Calculated properties

Q: What does rev-vdW-DF2 give for orthorhombic MoWSTe$_3$ [Imm2] (biaxial ε$_∥$ = -1%, (010) plane)?
A: The distance from W to its farthest first-shell neighbor is 2.729 Å and the relative change in the (010) interplanar spacing is 0.539 %.